At the SevenNet-l3i5 (machine-learned potential) level, rhombohedral ordered Hf<sub>1.5</sub>Zr<sub>1.5</sub>N (space group R32) (1/1 superlattice) shows a Debye temperature derived from elastic moduli of 287.1 K.

According to SevenNet-0 (machine-learned potential), tetragonal Cr<sub>4</sub>BC (space group P4/mbm) (2/2 superlattice) has a mean atomic volume of 9.1 Å³/atom.

At the AM05 level, scheelite-type ZrSiO<sub>4</sub> shows a ΔH<sub>f</sub> of -3.19 eV per atom. Measurements on ZrSiO4 (phase not stated) find a formation enthalpy of -2033.4 kJ/mol (298 K).

At the HSE06 level, monoclinic CsRbH<sub>2</sub>Te<sub>2</sub> (space group Pm) (1/1 superlattice) shows a mean atomic volume of 38.7 Å³/atom.

At the LDA level, trigonal AlAg (space group P-3m1) (2/2 superlattice) shows a Debye temperature derived from elastic moduli of 261.8 K.

At the PBEsol level, orthorhombic RuCo (space group Pmma) shows a mean atomic volume of 11.7 Å³/atom.

According to vdW-DF-cx, tetragonal HfBiSb (space group P4/nmm) (1/1 superlattice) has a theoretical bandgap energy of 0.00 eV.

At the PBEsol level, Hf2C (space group Fd-3m) shows a ΔH<sub>f</sub> of -0.75 eV per atom.

According to r2SCAN, tetragonal BaPdAgBiSb (space group P4/nmm) (1/1 superlattice) has a ΔH<sub>f</sub> of -0.69 eV per atom.

At the PBEsol+SOC level, tetragonal HfCu (space group P4/nmm) shows a DOS near E<sub>F</sub> (about ±0.4 eV) of 0.533 states/eV per atom.

At the SevenNet-0 (machine-learned potential) level, orthorhombic Ca<sub>2</sub>Pb<sub>4</sub>Te<sub>3</sub>Se<sub>3</sub> (space group Pmmn) (2/2 superlattice) shows a mean atomic volume of 31.9 Å³/atom.

At the PBEsol+DMFT level, cubic Ru<sub>2</sub>NiAl (space group Fm-3m) shows a maximum dynamically screened moment of a d shell in the paramagnetic state of 0.171 μB, a maximum short-time (τ = 0) d-shell moment of 1.501 μB and a quasiparticle mass renormalization of 1.343.

According to HSE06, cubic AlVO<sub>4</sub> (space group Fd-3m) has a mean atomic volume of 10.9 Å³/atom.

According to PBEsol, orthorhombic Fe<sub>4</sub>Co<sub>2</sub>SiGe (space group Pmn2<sub>1</sub>) (2/2 superlattice) has a DOS near E<sub>F</sub> (about ±0.4 eV) of 0.615 states/eV per atom, a spin polarization ratio near the Fermi energy of 1.24 % and a largest local magnetic moment (spin contribution) of 2.615 μB.

According to r2SCAN+SOC, trigonal Sc<sub>3</sub>Sb<sub>2</sub>Te (space group P-3m1) has a DOS near E<sub>F</sub> (about ±0.4 eV) of 0.428 states/eV per atom.

According to BLYP, tetragonal TaVSi<sub>4</sub> (space group P4/mmm) (1/1 superlattice) has a DOS near E<sub>F</sub> (about ±0.4 eV) of 0.360 states/eV per atom.

According to PET-OMAD-S (machine-learned potential), InAu3Sb (space group Pmmn) has a mean atomic volume of 20.6 Å³/atom.

At the PBEsol level, CrFePt2 (space group Pmm2) (remark: not the ground state; doubtful) shows a mean atomic volume of 13.2 Å³/atom.

According to WC, monoclinic BaSrMg<sub>2</sub>O<sub>8</sub> (space group C2) (1/1 superlattice) (remark: doubtful: it includes the strain energy of another functional's geometry) has a ΔH<sub>f</sub> of -1.68 eV per atom.

According to LDA, L12 TiPt<sub>3</sub> (remark: doubtful: the average over energy may be far from the value at the Fermi level itself, and can even change the other way) has a DOS near E<sub>F</sub> (about ±0.4 eV) of 0.783 states/eV per atom.

According to LDA, rock-salt ScN (space group Fm-3m) has a DOS near E<sub>F</sub> (about ±0.4 eV) of 0.043 states/eV per atom.

At the PBEsol level, orthorhombic Mo<sub>2</sub>SiP (space group Pmc2<sub>1</sub>) (1/1 superlattice) (remark: doubtful: the average over energy may be far from the value at the Fermi level itself, and can even change the other way) shows a DOS near E<sub>F</sub> (about ±0.4 eV) of 0.522 states/eV per atom.

According to PBEsol, NiPtAl4 (space group P4/mmm) (1 + 1 superlattice) has a ΔH<sub>f</sub> of -0.65 eV per atom.

According to r2SCAN, orthorhombic YAsTe (space group Pnma) has an a-axis lattice constant of 18.40 Å, a length of lattice vector b of 4.052 Å, a lattice parameter c of 4.129 Å, a ρ of 6.286 g cm⁻³, a nearest-neighbor distance averaged over all atoms of 2.897 Å and a mean nearest-neighbour (NN) distance of yttrium for a coordination number of 9 of 3.144 Å.